Simulation summary

Q: What does MACE-MPA-0 (machine-learned potential) give for rhombohedral NaLi2Ac3Sb3H3 (R3)?
A: The transverse speed of sound in a polycrystal is 2.322 km/s and the elastic Debye temperature is 275.0 K.

Q: What does PET-OMat-S (machine-learned potential) give for monoclinic ordered CuGe2Sb2.5As0.5 (Cm)?
A: The transverse speed of sound in a polycrystal is 1.912 km/s and the elastic Debye temperature is 210.6 K.

Q: What does MACE-MPA-0 (machine-learned potential) give for tetragonal Yb3LuCo8 (P-4m2)?
A: The transverse speed of sound in a polycrystal is 1.607 km/s and the elastic Debye temperature is 219.1 K.

Task: estimate the DFT (PBEsol) result for Ba4SrN2S2 (C2/m).
Answer: transverse speed of sound in a polycrystal 1.815 km/s and elastic Debye temperature 199.7 K

Task: estimate the hybrid DFT (HSE06) result for Ga2BAlN3As (Pm).
Answer: transverse speed of sound in a polycrystal 4.567 km/s and elastic Debye temperature 662.2 K

Q: What does PET-OMAD-S (machine-learned potential) give for tetragonal ordered ZrSe0.75S0.25 (I4mm)?
A: The transverse speed of sound in a polycrystal is 2.499 km/s and the elastic Debye temperature is 309.5 K.

Task: estimate the PET-OMat-S (machine-learned potential) result for Ti4Rh3Au5 (C2/m).
Answer: transverse speed of sound in a polycrystal 2.027 km/s and elastic Debye temperature 268.6 K

Task: estimate the hybrid DFT (HSE06) result for tetragonal MgLaMn2Al (I-4m2) (remark: doubtful: it relaxed to a cell whose proportions differ from the given one's by over 8%).
Answer: transverse speed of sound in a polycrystal 2.150 km/s and elastic Debye temperature 248.8 K